First-principles data

Task: estimate the r2SCAN meta-GGA result for the BeLi$_{2}$SiSe$_{4}$(010) surface in Pc.
Answer: surface formation energy 0.29 J/m^2

Task: estimate the r2SCAN meta-GGA result for the Al$_{2}$GaCuLi$_{2}$Ge$_{6}$N$_{12}$(010) surface in Pc.
Answer: surface formation energy 1.79 J/m^2

Task: estimate the r²SCAN+U+rVV10 result for Ca$_{2}$Ni$_{3}$O$_{8}$ (calcium nickel oxide) in C2/m.
Answer: modulus of rigidity 60 GPa and tensile modulus 160 GPa

Q: What does r²SCAN+U give for Cu$_{5}$AgGe$_{5}$BO$_{18}$ in P1?
A: The theoretical minimum vertical gap between the valence and conduction bands is 0.82 eV.

Q: What does r²SCAN+rVV10 give for chalcopyrite InLiS$_{2}$?
A: The modulus of rigidity is 17 GPa and the tensile modulus is 46 GPa.

Task: estimate the RPBE result for the (001) surface plane of Co-Ni-Ga compound Co$_{3}$Ni$_{2}$Ga in C2/m (slab: large).
Answer: energy of oxygen adsorption with the revised Perdew–Burke–Ernzerhof (RPBE) functional 0.48 eV

Q: What does r2SCAN meta-GGA give for Ho$_{6}$Ni$_{13}$Si$_{3}$ (holmium nickel silicide) in R$\bar{3}$m (remark: 4f levels left out)?
A: The theoretical band-gap energy is 0.00 eV.

Task: estimate the r²SCAN+rVV10 result for NaBiO3 in P-31c.
Answer: E$_{f}$ -1.30 eV per atom

Q: What does r2SCAN meta-GGA give for PbSnO$_{3}$ (lead tin oxide) in Imma?
A: The E$_{f}$ is -1.57 eV per atom.

Task: estimate the learned potential, on a structure that it relaxed and DFT didn't result for the (001) surface plane of Cu-Hg-Ga compound Cu$_{3}$Hg$_{4}$Ga in P4/mmm (slab: large).
Answer: ΔE_O* (MLFF energy and relaxation, not DFT-relaxed) 1.95 eV, OOH adsorption energy from a machine learning potential (structure relaxed with that potential, not DFT) 4.23 eV and E$_{ads}$(O) − E$_{ads}$(OOH) (ML potential energies and geometry, not DFT-relaxed) -2.29 eV

Q: What does a learned potential, on slabs that it relaxed and DFT didn't give for the Ni-Fe-Tl compound Ni$_{2}$FeTl in P4/nmm?
A: The mean surface energy γ of the equilibrium morphology (slabs relaxed by ML force field, not by DFT) is 1.13 J/m^2, the area fraction of the dominant facet family in the Wulff shape (MLIP-relaxed slabs, no DFT relaxation) is 46 %, the Wulff shape flatness (MLIP-relaxed slabs, no DFT relaxation) is 2.28, the equilibrium morphology elongation (slabs optimised with an ML potential, not with DFT) is 1 and the sphericity Ψ of the Wulff construction from slabs optimized with a machine-learned interatomic potential and not with DFT is 0.85.

Q: What does r2SCAN meta-GGA give for PrIrH$_{6}$ (praseodymium iridium hydride) in R$\bar{3}$m?
A: The modulus of rigidity is 49 GPa and the tensile modulus is 121 GPa.